When an ordered substitutional alloy with Pb occupying 1/16 of the Si sites in Si (Fd-3m) (cell formula Si15Pb, SG F-43m, charge 0, shear plane (111), shear direction [11-2], other σij = 0) is calculated with DFT (r2SCAN), the strain along the plane normal under 1.4% shear is 0.0 %, the strain along the plane normal under 3.5% shear is 0.0 %, the strain along the plane normal under 7% shear is 0.1 %, the strain along the plane normal under 10.5% shear is 0.1 %, the strain along the plane normal under 14% shear is 0.1 % and the strain along the plane normal under 17.5% shear is 0.1 %.
When ZnO (zinc oxide) (P63mc) (B4 structure, fully relaxed (pure) shear in the (11-22)[-1-123] system) is calculated with DFT (r2SCAN), the strain along the plane normal under 21% shear is 2.8 %, the strain along the plane normal under 24.5% shear is 3.3 %, the strain along the plane normal under 26.2% shear is 3.6 % and the strain along the plane normal under 28% shear is 3.8 %.
When NiAl (Pm-3m) (in biaxial tension in (110), equal strains in the plane, free along its normal) is calculated with DFT (r2SCAN), the out-of-plane strain at 0.8% biaxial strain is -0.5 %, the out-of-plane strain at 2% biaxial strain is -1.3 %, the out-of-plane strain at 4% biaxial strain is -2.6 %, the out-of-plane strain at 6% biaxial strain is -3.9 %, the out-of-plane strain at 8% biaxial strain is -5.4 % and the out-of-plane strain at 10% biaxial strain is -7.0 %.
When Al2O3 (aluminum oxide) (R-3c) (corundum-type, under pure shear stress along [2-1-10] on (0001)) is calculated with DFT (r2SCAN), the strain along the plane normal under 1.4% shear is 0.0 %, the strain along the plane normal under 3.5% shear is 0.1 %, the strain along the plane normal under 7% shear is 0.3 %, the strain along the plane normal under 10.5% shear is 0.7 %, the strain along the plane normal under 14% shear is 1.2 % and the strain along the plane normal under 17.5% shear is 2.0 %.
We ran DFT (r2SCAN) on AlN (aluminum nitride) (P63mc) (B4 structure, fully relaxed (pure) shear in the (0001)[2-1-10] system) and found that its strain along the plane normal under 21% shear is 1.6 %, its strain along the plane normal under 24.5% shear is 1.8 %, its strain along the plane normal under 26.1% shear is 1.8 %, its strain along the plane normal under 28% shear is 1.9 % and its strain along the plane normal under 31.5% shear is 1.8 %.
We ran DFT (r2SCAN) on Ru (P63/mmc) (stretched equally in all directions within (10-10), thickness unconstrained) (remark: past the first instability in r2SCAN) and found that its out-of-plane strain at 6% biaxial strain is -3.4 %, its out-of-plane strain at 8% biaxial strain is -4.4 %, its out-of-plane strain at 10% biaxial strain is -5.5 %, its out-of-plane strain at 12% biaxial strain is -6.7 %, its out-of-plane strain at 13% biaxial strain is -7.5 % and its out-of-plane strain at 14% biaxial strain is -8.4 %.
We ran r2SCAN+rVV10 on C (P63/mmc) (graphite-type, shear plane (0001), shear direction [1-100], all other σij = 0) (remark: past the peak, where the crystal may have given way) and found that its strain along the plane normal under 7% shear is 0.3 %.